hexagonal caesium nickel fluoride (space group P6₃/mmc, No. 194) by r²SCAN+U → E_f -2.62 eV atom⁻¹
Cu2Sc2O5 (space group Pna21) by HSE06 → E_f -2.37 eV atom⁻¹
scandium orthoborate (space group Cmcm, No. 63) by r2SCAN → E_f -3.25 eV atom⁻¹
In₈BiP₇ (space group F4̄3m, No. 216) by r²SCAN+rVV10 → E_f -0.27 eV atom⁻¹
rhombohedral dibismuth tritelluride by r²SCAN+rVV10 → E_f -0.27 eV atom⁻¹ [expt.: formation enthalpy -0.16 eV/atom (298 K)]
Fe₃Pd₅ (space group Cmmm, No. 65) by r2SCAN → E_f -0.13 eV atom⁻¹
LiMgPtGe (space group F4̄3m, No. 216) by r2SCAN → E_f -0.65 eV atom⁻¹
famatinite-type Cu₃SbSe₄ by r2SCAN → E_f -0.23 eV atom⁻¹ [expt.: formation enthalpy -178.6 kJ/mol (298 K, EMF)]
Cu₂Al₂Te₃S (space group C2, No. 5) by r²SCAN+rVV10 → E_f -0.51 eV atom⁻¹
Ti₃V₂Ge₃ (space group P6₃/mcm, No. 193) by r2SCAN → E_f -0.69 eV atom⁻¹
TaMo (space group Pm3̄m, No. 221) by r2SCAN → E_f -0.20 eV atom⁻¹
Ca₂Sb (space group I4/mmm, No. 139) by r²SCAN+rVV10 → E_f -1.07 eV atom⁻¹